Relaxed structures from a DFT study of these cases:
- (cyclopentadienyl)tris(dimethylamido)zirconium adsorbed on a full inhibitor layer of butanethiol (bound by BuSH + OH* → C4H9S* + H2O; 3.3 per nm²) on amorphous HfO2 with 6.7 OH per nm²
- the reaction [C4H9S]* + ZrCp(NMe2)3 → NMe2* + [C4H9S]Zr(C5H5)(NMe2)2 (ZrCp(NMe2)3 = (cyclopentadienyl)tris(dimethylamido)zirconium) at a full inhibitor layer of butanethiol (bound by BuSH + OH* → C4H9S* + H2O; 3.3 per nm²) on amorphous HfO2 with 6.7 OH per nm²
- the reaction O-H* + ZrCp(NMe2)3 → O-Zr(C5H5)(NMe2)2* + HNMe2 (ZrCp(NMe2)3 = (cyclopentadienyl)tris(dimethylamido)zirconium) at a full inhibitor layer of butanethiol (bound by BuSH + OH* → C4H9S* + H2O; 3.3 per nm²) on amorphous HfO2 with 6.7 OH per nm²
- (cyclopentadienyl)tris(dimethylamido)zirconium adsorbed on a full inhibitor layer of butanethiol (bound by BuSH + OH* → C4H9S* + H2O; 3.3 per nm²), less one molecule per cell, on amorphous HfO2 with 6.7 OH per nm²
- the reaction O-H* + ZrCp(NMe2)3 → O-Zr(C5H5)(NMe2)2* + HNMe2 (ZrCp(NMe2)3 = (cyclopentadienyl)tris(dimethylamido)zirconium) at a full inhibitor layer of butanethiol (bound by BuSH + OH* → C4H9S* + H2O; 3.3 per nm²), less one molecule per cell, on amorphous HfO2 with 6.7 OH per nm²
- the reaction [C4H9S]* + ZrCp(NMe2)3 → NMe2* + [C4H9S]Zr(C5H5)(NMe2)2 (ZrCp(NMe2)3 = (cyclopentadienyl)tris(dimethylamido)zirconium) at a full inhibitor layer of butanethiol (bound by BuSH + OH* → C4H9S* + H2O; 3.3 per nm²), less one molecule per cell, on amorphous HfO2 with 6.7 OH per nm²

They can include metastable forms and reference structures, such as a clean host or a free molecule. Learned potentials proposed many of the starting structures, and made any amorphous part.

A slab (C27H69Hf28N3O59S4Zr), relaxed in r2SCAN+rVV10 with the first 49 atoms held:
191
Lattice="11.0452 0 0 -0.3012 10.8186 0 0 0 35" pbc="T T F"
H 3.936 6.808 6
O 4.147 7.473 6.655
H 0.503 1.544 7.021
H 2.618 3.776 7.005
O 1.034 0.885 7.479
O 1.971 3.436 7.627
H 6.892 8.544 7.691
O 1.544 9.102 7.869
O 9.528 8.735 8.066
Hf 3.057 7.979 8.209
H 4.377 10.627 8.22
O 2.018 6.307 8.3
O 4.565 9.685 8.311
O 6.901 8.257 8.61
Hf -0.088 9.996 8.559
O 10.165 4.413 8.75
Hf 2.333 1.742 8.914
O 4.261 1.958 8.916
Hf 1.026 4.792 8.981
H 6.879 6.044 8.958
O 9.872 0.572 9.287
O 6.962 5.309 9.578
O 7.571 2.533 9.751
Hf 8.725 8.243 9.782
O 1.72 0.124 9.932
Hf 5.617 9.168 10.042
O 1.548 3.061 10.13
Hf 8.717 4.309 10.109
O 3.958 7.954 10.117
Hf 5.618 2.347 10.356
O 9.403 6.454 10.389
O 10.53 9.066 10.431
O 5.564 0.263 10.567
Hf 8.797 1.012 10.78
O 7.66 9.826 10.836
O 0.983 5.385 10.872
O 5.046 4.194 10.951
O 6.887 7.56 10.973
O 9.74 2.813 11.216
Hf 6.206 5.764 11.69
O 1.466 8.172 11.661
Hf 0.733 10.249 11.7
Hf -0.152 6.857 11.828
Hf 0.517 3.438 11.92
O 7.726 4.499 11.956
O 4.279 2.079 12.061
O 6.846 1.814 12.203
Hf 3.387 7.977 12.179
O 5.192 9.052 12.168
O 9.985 0.171 12.239
O 1.017 1.498 12.367
O 4.149 6.144 12.366
O 10.289 5.039 12.61
O 2.813 10.186 12.587
Hf 5.141 0.32 12.678
Hf 4.008 3.959 12.765
O 9.383 8.109 12.786
Hf 7.354 8.689 12.762
O 2.032 4.132 13.195
O 6.781 6.859 13.435
Hf 7.38 3.202 13.599
O 5.763 4.398 13.574
O 6.63 10.43 13.574
O 0.435 9.877 13.719
O 0.403 6.882 13.903
Hf 10.735 1.044 13.964
O 8.82 1.772 14.241
O -0.069 3.119 14.226
O 3.016 8.111 14.285
O 4.37 0.336 14.604
O 3.782 2.965 14.595
Hf 10.351 5.136 14.579
Hf 10.114 8.598 14.728
Hf 2.261 10.136 14.731
O 8.335 4.733 14.767
O 7.918 8.673 14.902
O 1.516 1.129 15.062
O 6.473 1.998 15.063
Hf 1.869 3.169 15.123
Hf 7.879 0.259 15.16
Hf 7.529 6.607 15.311
O 9.562 10.531 15.338
Hf 1.875 6.969 15.491
O 9.565 6.813 15.604
O 1.037 5.011 15.706
H 5.006 7.5 15.723
O 0.885 8.622 15.918
Hf 4.664 1.83 16.058
O 5.694 7.026 16.211
H 6.208 3.817 16.596
O 3.226 6.359 16.765
H 10.434 2.597 16.906
O 2.828 2.68 16.897
H 8.142 3.55 16.891
O 5.295 3.722 16.892
S 3.226 10.43 17.16
S 6.764 0.568 17.363
H 7.95 8.596 17.542
H 10.194 4.987 17.557
H 2.942 3.138 17.78
C 8.27 4.066 17.848
Hf 4.776 5.725 17.807
S 7.472 5.704 17.775
H 1.654 0.88 17.894
C 10.491 2.883 17.97
H 0.507 3.031 18.201
C 9.746 4.196 18.169
H 5.758 9.262 18.248
H 1.133 9.97 18.202
H 8.725 10.003 18.25
H 0.502 6.872 18.325
C 1.837 10.803 18.285
C 7.936 9.262 18.411
H 1.767 5.631 18.503
C 6.575 9.947 18.48
H 10.467 0.827 18.642
H 8.875 1.567 18.566
H 7.76 3.479 18.611
C 9.92 1.754 18.811
C 1.118 6.311 19.048
H 4.983 1.989 19.148
H 9.845 4.527 19.208
H 2.513 7.759 19.335
H 5.979 3.403 19.354
O 4.626 6.744 19.403
S 3.636 3.974 19.462
H 9.063 7.77 19.459
H 6.395 10.348 19.475
C 2.594 0.199 19.723
H 3.434 0.898 19.735
C 5.099 2.897 19.749
H 0.437 5.728 19.665
C 8.246 8.466 19.678
H 9.983 1.992 19.876
N 1.881 7.207 19.916
H 7.387 7.84 19.932
H 0.359 8.696 19.875
H 2.671 10.081 20.146
H 1.272 1.796 20.219
H 6.683 5.155 20.237
H 0.547 0.211 20.374
H 5.408 8.58 20.485
C 1.462 0.776 20.569
C 0.935 8.099 20.593
H 9.525 9.931 20.641
H 6.667 0.908 20.805
C 8.625 9.349 20.858
H 7.474 2.448 20.996
H 4.814 10.118 21.142
H 7.835 10.058 21.111
C 5.336 2.548 21.206
C 6.976 5.432 21.247
H 7.856 6.094 21.157
H 0.226 7.496 21.162
H 1.469 8.754 21.276
C 6.665 1.828 21.398
Zr 3.88 6.401 21.372
C 5.102 9.085 21.398
H 4.524 1.914 21.579
H 0.862 5.168 21.633
H 5.324 3.462 21.805
H 7.333 4.524 21.767
H 8.819 8.752 21.752
H 2.829 3.422 22.044
N 5.895 6.063 21.951
N 4.001 8.385 22.033
C 1.705 0.789 22.07
H 5.975 9.146 22.068
H 2.666 1.24 22.324
C 1.689 5.301 22.314
C 2.728 4.373 22.535
H 1.402 10.598 22.482
H 0.931 1.361 22.584
C 6.939 1.499 22.858
H 7.894 0.985 22.983
H 3.565 10.188 23.019
C 1.919 6.412 23.149
H 7.271 7.057 23.202
H 1.293 7.287 23.226
C 3.651 9.115 23.23
H 6.156 0.853 23.265
C 6.364 6.434 23.267
H 6.968 2.411 23.46
C 3.589 4.904 23.519
H 2.707 8.785 23.659
H 5.616 7.003 23.817
H 4.483 4.435 23.899
H 6.638 5.553 23.878
C 3.09 6.161 23.898
H 4.428 9.018 24.009
H 3.525 6.82 24.632

A slab (C25H62Hf28N2O59S4Zr), relaxed in r2SCAN+rVV10 with the first 49 atoms held:
181
Lattice="11.0452 0 0 -0.3012 10.8186 0 0 0 35" pbc="T T F"
H 3.936 6.808 6
O 4.147 7.473 6.655
H 0.503 1.544 7.021
H 2.618 3.776 7.005
O 1.034 0.885 7.479
O 1.971 3.436 7.627
H 6.892 8.544 7.691
O 1.544 9.102 7.869
O 9.528 8.735 8.066
Hf 3.057 7.979 8.209
H 4.377 10.627 8.22
O 2.018 6.307 8.3
O 4.565 9.685 8.311
O 6.901 8.257 8.61
Hf -0.088 9.996 8.559
O 10.165 4.413 8.75
Hf 2.333 1.742 8.914
O 4.261 1.958 8.916
Hf 1.026 4.792 8.981
H 6.879 6.044 8.958
O 9.872 0.572 9.287
O 6.962 5.309 9.578
O 7.571 2.533 9.751
Hf 8.725 8.243 9.782
O 1.72 0.124 9.932
Hf 5.617 9.168 10.042
O 1.548 3.061 10.13
Hf 8.717 4.309 10.109
O 3.958 7.954 10.117
Hf 5.618 2.347 10.356
O 9.403 6.454 10.389
O 10.53 9.066 10.431
O 5.564 0.263 10.567
Hf 8.797 1.012 10.78
O 7.66 9.826 10.836
O 0.983 5.385 10.872
O 5.046 4.194 10.951
O 6.887 7.56 10.973
O 9.74 2.813 11.216
Hf 6.206 5.764 11.69
O 1.466 8.172 11.661
Hf 0.733 10.249 11.7
Hf -0.152 6.857 11.828
Hf 0.517 3.438 11.92
O 7.726 4.499 11.956
O 4.279 2.079 12.061
O 6.846 1.814 12.203
Hf 3.387 7.977 12.179
O 5.192 9.052 12.168
O 9.982 0.173 12.241
O 1.018 1.498 12.367
O 4.151 6.146 12.37
O 10.283 5.038 12.603
O 2.813 10.185 12.59
Hf 5.139 0.319 12.681
Hf 4.006 3.958 12.766
O 9.389 8.117 12.787
Hf 7.358 8.694 12.759
O 2.03 4.139 13.204
O 6.8 6.857 13.424
Hf 7.374 3.196 13.599
O 5.761 4.395 13.572
O 6.63 10.429 13.579
O 0.436 9.884 13.724
O 0.406 6.874 13.891
Hf 10.733 1.047 13.966
O 8.817 1.769 14.249
O -0.071 3.117 14.216
O 3.02 8.108 14.288
O 4.368 0.332 14.608
O 3.774 2.96 14.595
Hf 10.334 5.126 14.571
Hf 10.111 8.607 14.731
Hf 2.257 10.14 14.745
O 8.321 4.729 14.777
O 7.92 8.673 14.906
O 1.515 1.142 15.073
O 6.467 1.976 15.053
Hf 1.865 3.183 15.134
Hf 7.873 0.258 15.173
Hf 7.535 6.61 15.302
O 9.56 10.533 15.342
Hf 1.846 6.958 15.456
H 4.967 7.405 15.523
O 9.572 6.813 15.589
O 0.995 5.004 15.705
O 0.888 8.621 15.914
Hf 4.662 1.83 16.056
O 5.646 6.982 16.07
H 6.291 3.743 16.648
O 3.199 6.217 16.662
O 2.851 2.731 16.919
H 10.385 2.674 16.891
O 5.351 3.722 16.859
H 8.157 3.651 16.919
S 3.216 10.465 17.173
S 6.76 0.596 17.383
H 10.214 5.076 17.535
H 7.895 8.666 17.597
Hf 4.786 5.735 17.676
H 1.586 0.871 17.835
H 3.008 3.189 17.787
S 7.466 5.796 17.818
C 8.288 4.167 17.876
C 10.479 2.965 17.952
H 0.505 3.087 18.147
C 9.772 4.298 18.166
H 8.746 10.071 18.218
C 2.175 0.096 18.329
H 1.416 7.865 18.436
C 7.962 9.344 18.455
H 5.773 9.385 18.501
H 1.241 10.033 18.455
H 8.867 1.646 18.552
H 7.79 3.576 18.642
C 6.623 10.062 18.608
H 10.464 0.923 18.682
C 9.905 1.849 18.813
H 1.506 5.228 18.865
H 5.616 2.554 19.125
O 4.695 7.065 19.081
H 9.918 4.642 19.196
C 1.34 7.372 19.395
H 9.259 7.944 19.416
H 3.479 1.361 19.471
S 3.815 4.124 19.502
C 1.409 5.987 19.628
H 6.546 10.551 19.579
C 2.716 0.601 19.665
C 8.393 8.555 19.691
H 6.193 4.049 19.847
H 1.152 2.023 19.865
H 9.943 2.117 19.872
C 5.406 3.293 19.901
H 7.607 7.845 19.964
H 2.905 10.599 20.203
C 1.587 1.232 20.479
H 0.791 0.492 20.625
C 1.222 8.017 20.644
H 9.545 10.145 20.61
Zr 3.608 6.891 20.739
H 1.174 9.083 20.797
H 7.167 1.404 20.884
C 8.759 9.434 20.88
C 1.328 5.764 21.028
H 6.607 5.842 20.952
H 5.878 8.455 20.992
H 4.766 1.797 21.319
C 5.451 2.648 21.278
H 7.908 10.009 21.251
H 7.568 3.007 21.454
H 1.356 4.801 21.518
H 5.495 10.099 21.504
C 6.867 2.176 21.603
H 2.678 2.654 21.698
C 1.199 7.026 21.654
N 3.907 8.729 21.69
H 9.131 8.828 21.708
C 5.322 9.034 21.733
C 1.956 1.846 21.823
H 5.108 3.368 22.027
C 6.3 5.807 22.001
N 4.874 5.981 22.13
H 1.065 2.268 22.295
H 6.647 4.852 22.426
H 2.376 1.116 22.514
H 6.859 6.599 22.528
H 1.113 7.203 22.716
H 5.769 8.839 22.721
H 2.156 9.405 22.651
C 3.241 9.483 22.72
H 3.507 10.549 22.657
C 6.999 1.647 23.024
H 6.301 0.827 23.206
H 8.007 1.278 23.223
C 4.476 6.004 23.519
H 3.404 6.204 23.619
H 6.779 2.434 23.749
H 3.537 9.153 23.731
H 4.668 5.038 24.016
H 5.011 6.775 24.097

A slab (C16H46Hf28O59S4), relaxed in r2SCAN+rVV10 with the first 49 atoms held:
153
Lattice="11.0452 0 0 -0.3012 10.8186 0 0 0 30" pbc="T T F"
H 3.936 6.808 6
O 4.147 7.473 6.655
H 0.503 1.544 7.021
H 2.618 3.776 7.005
O 1.034 0.885 7.479
O 1.971 3.436 7.627
H 6.892 8.544 7.691
O 1.544 9.102 7.87
O 9.528 8.735 8.066
Hf 3.057 7.979 8.209
H 4.377 10.627 8.22
O 2.018 6.307 8.3
O 4.565 9.685 8.312
O 6.901 8.257 8.61
Hf -0.088 9.996 8.559
O 10.165 4.413 8.75
Hf 2.333 1.742 8.914
O 4.261 1.958 8.916
Hf 1.026 4.792 8.981
H 6.879 6.044 8.958
O 9.872 0.572 9.287
O 6.962 5.309 9.578
O 7.571 2.533 9.751
Hf 8.725 8.243 9.782
O 1.72 0.124 9.932
Hf 5.617 9.168 10.042
O 1.548 3.061 10.13
Hf 8.717 4.309 10.109
O 3.958 7.954 10.117
Hf 5.618 2.347 10.356
O 9.403 6.454 10.389
O 10.53 9.066 10.431
O 5.564 0.263 10.567
Hf 8.797 1.012 10.78
O 7.66 9.826 10.836
O 0.983 5.385 10.872
O 5.046 4.194 10.951
O 6.887 7.56 10.973
O 9.74 2.813 11.216
Hf 6.206 5.764 11.69
O 1.466 8.172 11.661
Hf 0.733 10.249 11.7
Hf -0.152 6.857 11.828
Hf 0.517 3.438 11.92
O 7.726 4.499 11.956
O 4.279 2.079 12.061
O 6.846 1.814 12.203
Hf 3.387 7.977 12.179
O 5.192 9.052 12.168
O 9.971 0.191 12.26
O 1.009 1.5 12.36
O 4.18 6.152 12.36
O 10.283 5.033 12.613
O 2.802 10.182 12.595
Hf 5.14 0.318 12.682
Hf 7.38 8.717 12.738
Hf 4.021 3.963 12.796
O 9.399 8.12 12.797
O 2.037 4.132 13.185
O 6.832 6.869 13.394
O 6.662 10.449 13.547
Hf 7.378 3.187 13.591
O 5.773 4.392 13.603
O 0.425 9.891 13.712
O 0.386 6.852 13.919
Hf 10.783 1.07 13.993
O 8.84 1.794 14.28
O -0.029 3.139 14.259
O 3.025 8.054 14.267
O 3.79 2.786 14.532
O 4.42 0.174 14.636
Hf 10.27 5.125 14.597
Hf 10.131 8.605 14.747
Hf 2.226 10.093 14.743
O 8.263 4.747 14.809
O 7.896 8.698 14.914
O 6.452 1.924 15.019
O 1.578 1.157 15.065
Hf 1.925 3.321 15.142
H 4.855 7.412 15.065
Hf 7.895 0.261 15.16
Hf 7.49 6.65 15.269
O 9.578 10.534 15.346
O 3.27 5.214 15.437
Hf 1.868 6.834 15.429
O 9.508 6.827 15.613
O 5.437 7.024 15.744
O 0.908 8.61 15.846
O 0.808 5.024 15.854
Hf 4.644 1.73 15.981
O 5.37 3.648 16.811
H 6.334 3.64 16.771
O 2.885 2.667 16.93
Hf 4.484 5.552 16.939
H 8.501 3.715 17.12
O 3.005 7.089 17.192
S 3.252 10.357 17.175
H 10.231 1.906 17.272
S 6.888 0.742 17.439
H 3.157 7.999 17.504
H 8.242 9.046 17.622
H 2.943 3.3 17.683
H 9.65 4.904 17.73
S 6.905 6.213 17.798
H 0.389 3.014 17.967
C 8.879 4.186 18.036
H 1.038 10.135 18.041
H 1.977 0.956 18.229
C 10.598 2.35 18.204
C 1.908 10.718 18.352
H 9.728 7.294 18.528
H 8.973 10.403 18.463
H 6.039 9.513 18.587
C 8.212 9.62 18.556
C 6.835 10.253 18.695
H 10.984 1.536 18.818
C 7.755 4.905 18.754
C 9.493 3.109 18.921
H 4.97 2.978 19.07
H 6.986 4.192 19.059
S 3.433 4.856 19.137
H 8.704 2.412 19.224
H 10.692 8.585 19.23
C 9.851 7.914 19.421
H 8.13 5.393 19.658
C 8.575 8.694 19.713
H 6.721 10.736 19.669
C 4.309 3.398 19.832
H 9.889 3.564 19.835
C 2.315 10.398 19.782
H 7.748 7.999 19.89
H 2.455 9.317 19.897
H 3.59 0.039 19.993
H 3.548 2.643 20.056
H 10.131 7.262 20.251
H 8.69 9.285 20.628
H 0.306 10.489 20.56
H 1.505 1.169 20.708
H 6.594 2.224 20.712
C 1.596 0.08 20.8
H 5.754 4.579 20.897
C 5.101 3.721 21.088
C 5.937 2.526 21.538
H 5.277 1.672 21.728
H 4.42 4.029 21.888
C 1.676 10.529 22.227
H 1.714 9.445 22.352
H 2.964 0.106 22.479
H 7.462 3.649 22.587
C 6.772 2.824 22.775
H 1.264 0.108 22.951
H 7.361 1.957 23.079
H 6.138 3.109 23.618

A slab (C27H69Hf28N3O59S4Zr), relaxed in r2SCAN+rVV10 with the first 49 atoms held:
191
Lattice="11.0452 0 0 -0.3012 10.8186 0 0 0 35" pbc="T T F"
H 3.936 6.808 6
O 4.147 7.473 6.655
H 0.503 1.544 7.021
H 2.618 3.776 7.005
O 1.034 0.885 7.479
O 1.971 3.436 7.627
H 6.892 8.544 7.691
O 1.544 9.102 7.869
O 9.528 8.735 8.066
Hf 3.057 7.979 8.209
H 4.377 10.627 8.22
O 2.018 6.307 8.3
O 4.565 9.685 8.311
O 6.901 8.257 8.61
Hf -0.088 9.996 8.559
O 10.165 4.413 8.75
Hf 2.333 1.742 8.914
O 4.261 1.958 8.916
Hf 1.026 4.792 8.981
H 6.879 6.044 8.958
O 9.872 0.572 9.287
O 6.962 5.309 9.578
O 7.571 2.533 9.751
Hf 8.725 8.243 9.782
O 1.72 0.124 9.932
Hf 5.617 9.168 10.042
O 1.548 3.061 10.13
Hf 8.717 4.309 10.109
O 3.958 7.954 10.117
Hf 5.618 2.347 10.356
O 9.403 6.454 10.389
O 10.53 9.066 10.431
O 5.564 0.263 10.567
Hf 8.797 1.012 10.78
O 7.66 9.826 10.836
O 0.983 5.385 10.872
O 5.046 4.194 10.951
O 6.887 7.56 10.973
O 9.74 2.813 11.216
Hf 6.206 5.764 11.69
O 1.466 8.172 11.661
Hf 0.733 10.249 11.7
Hf -0.152 6.857 11.828
Hf 0.517 3.438 11.92
O 7.726 4.499 11.956
O 4.279 2.079 12.061
O 6.846 1.814 12.203
Hf 3.387 7.977 12.179
O 5.192 9.052 12.168
O 9.978 0.193 12.254
O 1.016 1.504 12.365
O 4.182 6.151 12.366
O 10.28 5.031 12.608
O 2.803 10.191 12.595
Hf 5.131 0.314 12.684
Hf 7.379 8.71 12.738
Hf 4.028 3.96 12.801
O 9.395 8.123 12.796
O 2.043 4.141 13.19
O 6.829 6.863 13.401
O 6.665 10.448 13.532
Hf 7.393 3.182 13.583
O 5.781 4.382 13.602
O 0.427 9.9 13.71
O 0.379 6.854 13.91
Hf 10.785 1.075 13.995
O 8.849 1.79 14.281
O -0.022 3.148 14.253
O 3.021 8.068 14.252
O 4.423 0.177 14.649
O 3.794 2.795 14.551
Hf 10.263 5.132 14.595
Hf 10.133 8.605 14.748
Hf 2.221 10.099 14.742
O 8.262 4.739 14.821
O 7.884 8.701 14.921
O 6.484 1.921 15.024
Hf 7.89 0.24 15.148
O 1.559 1.168 15.089
Hf 1.927 3.346 15.143
H 4.862 7.387 15.146
Hf 7.485 6.64 15.278
O 9.578 10.531 15.35
Hf 1.885 6.826 15.408
O 3.222 5.194 15.494
O 9.502 6.831 15.61
O 5.458 6.989 15.805
O 0.903 8.617 15.835
O 0.772 5.024 15.873
Hf 4.683 1.75 15.993
H 6.362 3.685 16.572
O 5.424 3.625 16.789
O 2.955 2.77 16.951
Hf 4.476 5.527 17.034
H 8.481 3.597 17.138
O 3.03 7.186 17.084
S 3.204 10.418 17.184
S 6.8 0.535 17.422
H 10.239 1.713 17.397
H 3.2 8.097 17.378
H 2.538 2.337 17.701
H 9.622 4.756 17.81
S 6.946 6.136 17.812
H 5.951 9.038 17.844
H 0.924 10.786 17.862
H 0.32 2.902 18.08
C 8.831 4.043 18.077
H 2.028 4.815 18.129
C 10.552 2.208 18.323
C 1.857 10.613 18.402
C 6.285 9.868 18.469
H 8.257 9.018 18.583
H 1.453 8.525 18.689
C 7.692 4.769 18.768
H 2.395 0.674 19.013
H 10.952 1.436 18.983
C 9.394 2.948 18.97
H 6.877 4.078 19.008
N 3.898 5.336 18.982
C 2.475 5.085 19.091
H 5.458 10.118 19.138
H 8.595 2.236 19.202
C 1.764 9.382 19.293
C 7.532 9.496 19.253
H 1.93 5.975 19.45
H 8.018 10.396 19.648
H 8.044 5.211 19.705
H 2.765 9.147 19.677
H 2.285 4.258 19.789
H 9.713 3.388 19.922
H 6.599 7.719 20
H 6.842 1.267 20.052
H -0.208 9.725 20.101
C 4.404 5.834 20.233
H 5.495 5.843 20.242
H 4.051 6.861 20.448
H 9.071 7.487 20.403
C 7.188 8.548 20.398
C 0.81 9.554 20.47
H 0.74 3.238 20.642
S 4.782 2.271 20.671
H 0.495 7.449 20.873
C 6.319 1.334 21.008
H 1.092 10.452 21.03
H 1.511 1.735 21.129
H 4.069 5.2 21.066
C 8.42 8.013 21.107
H 6.54 9.069 21.114
H 6.051 0.317 21.304
C 0.838 8.345 21.396
C 1.051 2.649 21.514
H 9.006 8.825 21.545
H 9.116 1.079 21.559
H 7.544 2.955 21.715
H 1.855 8.147 21.747
H 1.18 5.278 21.849
H 8.159 7.319 21.909
C 7.214 1.969 22.06
H 0.14 2.371 22.064
H 3.363 10.198 22.073
N 1.983 3.394 22.331
H 0.203 8.483 22.273
C 8.424 1.107 22.41
H 5.879 4.621 22.421
H 8.1 0.071 22.568
C 1.434 4.673 22.73
Zr 3.724 2.5 22.916
H 6.638 2.15 22.978
C 3.311 10.733 23.009
H 1.435 0.319 23.245
H 0.511 4.551 23.319
H 2.156 5.229 23.328
H 9.447 2.655 23.538
C 5.665 4.865 23.462
H 5.377 5.926 23.508
H 5.748 0.02 23.635
C 2.443 0.417 23.62
C 9.138 1.613 23.657
C 4.713 0.263 23.827
H 10.028 1.024 23.887
N 4.611 4.014 23.986
H 6.596 4.75 24.04
H 8.475 1.567 24.525
C 2.821 1.077 24.817
C 4.225 0.976 24.945
C 4.337 4.328 25.371
H 2.147 1.564 25.507
H 4.033 5.379 25.482
H 4.822 1.385 25.746
H 3.526 3.711 25.763
H 5.221 4.177 26.01

A slab (C14H43Hf28NO59S3), relaxed in r2SCAN+rVV10 with the first 49 atoms held:
148
Lattice="11.0452 0 0 -0.3012 10.8186 0 0 0 35" pbc="T T F"
H 3.936 6.808 6
O 4.147 7.473 6.655
H 0.503 1.544 7.021
H 2.618 3.776 7.005
O 1.034 0.885 7.479
O 1.971 3.436 7.627
H 6.892 8.544 7.691
O 1.544 9.102 7.869
O 9.528 8.735 8.066
Hf 3.057 7.979 8.209
H 4.377 10.627 8.22
O 2.018 6.307 8.3
O 4.565 9.685 8.311
O 6.901 8.257 8.61
Hf -0.088 9.996 8.559
O 10.165 4.413 8.75
Hf 2.333 1.742 8.914
O 4.261 1.958 8.916
Hf 1.026 4.792 8.981
H 6.879 6.044 8.958
O 9.872 0.572 9.287
O 6.962 5.309 9.578
O 7.571 2.533 9.751
Hf 8.725 8.243 9.782
O 1.72 0.124 9.932
Hf 5.617 9.168 10.042
O 1.548 3.061 10.13
Hf 8.717 4.309 10.109
O 3.958 7.954 10.117
Hf 5.618 2.347 10.356
O 9.403 6.454 10.389
O 10.53 9.066 10.431
O 5.564 0.263 10.567
Hf 8.797 1.012 10.78
O 7.66 9.826 10.836
O 0.983 5.385 10.872
O 5.046 4.194 10.951
O 6.887 7.56 10.973
O 9.74 2.813 11.216
Hf 6.206 5.764 11.69
O 1.466 8.172 11.661
Hf 0.733 10.249 11.7
Hf -0.152 6.857 11.828
Hf 0.517 3.438 11.92
O 7.726 4.499 11.956
O 4.279 2.079 12.061
O 6.846 1.814 12.203
Hf 3.387 7.977 12.179
O 5.192 9.052 12.168
O 9.975 0.193 12.257
O 1.013 1.502 12.366
O 4.182 6.152 12.362
O 10.279 5.034 12.609
O 2.801 10.186 12.596
Hf 5.137 0.315 12.68
Hf 7.38 8.711 12.739
Hf 4.026 3.962 12.797
O 9.396 8.121 12.8
O 2.041 4.139 13.182
O 6.827 6.866 13.397
O 6.668 10.45 13.537
Hf 7.392 3.185 13.585
O 5.78 4.382 13.6
O 0.422 9.894 13.711
O 0.382 6.853 13.918
Hf 10.783 1.073 13.997
O 8.844 1.787 14.29
O -0.026 3.148 14.253
O 3.018 8.058 14.26
O 3.794 2.792 14.539
O 4.423 0.158 14.644
Hf 10.258 5.135 14.595
Hf 2.215 10.085 14.738
O 8.256 4.741 14.824
Hf 10.132 8.6 14.752
O 7.882 8.702 14.922
O 6.472 1.915 15.011
O 1.558 1.162 15.083
Hf 1.925 3.352 15.136
H 4.844 7.351 15.091
Hf 7.888 0.24 15.157
Hf 7.473 6.647 15.279
Hf 1.886 6.814 15.428
O 9.576 10.529 15.354
O 3.229 5.186 15.466
O 9.497 6.83 15.611
O 5.43 6.971 15.769
O 0.91 8.612 15.843
O 0.774 5.028 15.866
Hf 4.671 1.726 15.966
H 6.375 3.655 16.664
O 5.422 3.619 16.804
O 2.949 2.751 16.925
Hf 4.474 5.486 17.025
H 8.685 3.809 17.215
O 3.033 7.129 17.152
S 3.185 10.416 17.186
S 6.788 0.596 17.438
H 3.208 8.06 17.38
H 10.709 2.201 17.526
H 2.467 2.33 17.642
H 1.193 0.013 17.803
S 6.91 6.209 17.807
H 9.678 5.108 17.868
H 5.907 9.128 17.95
C 8.975 4.314 18.146
H 0.592 3.545 18.228
C 1.817 10.687 18.365
C 10.929 2.742 18.455
C 6.235 9.982 18.547
H 8.219 9.179 18.741
C 7.749 4.925 18.801
H 1.44 8.618 18.784
H 2.339 0.785 18.923
H 4.475 3.044 18.977
H 7.003 4.158 19.025
N 3.885 5.069 18.962
H 0.364 2.037 19.137
C 9.659 3.313 19.068
H 5.398 10.268 19.187
H 8.96 2.502 19.301
C 1.711 9.524 19.337
C 7.451 9.628 19.382
H 3.363 7.042 19.487
C 4.011 3.786 19.625
H 8.023 5.406 19.744
H 2.7 9.342 19.774
H 7.888 10.535 19.814
H 3.028 3.4 19.947
C 3.415 6.046 19.923
H 9.901 3.804 20.017
H 10.747 9.857 20.049
H 6.538 7.805 20.055
H 2.408 5.796 20.295
H 4.625 3.869 20.536
C 7.07 8.654 20.494
C 0.711 9.76 20.464
H 8.994 7.668 20.605
H 4.077 6.093 20.802
H 0.502 7.675 21.02
H 0.938 10.712 20.957
H 6.366 9.147 21.173
C 8.28 8.159 21.271
C 0.756 8.63 21.485
H 8.802 8.989 21.753
H 1.76 8.532 21.906
H 7.998 7.446 22.048
H 0.062 8.796 22.309

A molecule (C13H26N2SZr), relaxed in r2SCAN+rVV10:
43
C13H26N2SZr
C 4.437 -0.885 1.385
C 3.833 -1.46 0.111
C 2.619 -0.67 -0.364
C 1.998 -1.243 -1.628
S 0.553 -0.301 -2.241
H 3.705 -0.884 2.196
H 5.302 -1.46 1.717
H 4.759 0.147 1.232
H 3.544 -2.504 0.277
H 4.588 -1.476 -0.683
H 1.866 -0.646 0.435
H 2.898 0.373 -0.545
H 1.704 -2.284 -1.474
H 2.729 -1.235 -2.44
Zr -1.058 0.076 -0.361
C -1.918 -2.289 -0.207
C -2.789 -1.498 0.575
C -2.061 -1.032 1.697
C -0.75 -1.561 1.619
C -0.657 -2.328 0.441
H -2.16 -2.775 -1.14
H -3.818 -1.268 0.346
H -2.444 -0.39 2.475
H 0.05 -1.384 2.323
H 0.216 -2.855 0.09
C 0.023 1.661 2.303
N -0.284 1.476 0.907
C 0.243 2.573 0.106
H 1.11 1.673 2.478
H -0.371 2.618 2.673
H -0.409 0.865 2.907
H -0.196 3.534 0.41
H 1.335 2.652 0.197
H 0.023 2.429 -0.958
C -3.054 2.381 -1.233
N -2.499 1.061 -1.429
C -3.217 0.322 -2.448
H -4.115 2.333 -0.947
H -2.992 2.979 -2.153
H -2.518 2.911 -0.444
H -4.282 0.204 -2.196
H -3.158 0.831 -3.42
H -2.785 -0.673 -2.587
